DFT results

AsBiRu(010) surface in P2<sub>1</sub>/c, film thickness 9.7 Å by GGA-PBEsol => work function 4.44 eV
AgAl<sub>6</sub>Cu<sub>2</sub>Ni(010) surface in Cm, film thickness 6.2 Å by optPBE-vdW (remark: doubtful: it includes the strain energy of another functional's geometry) => surface energy 1.09 J/m²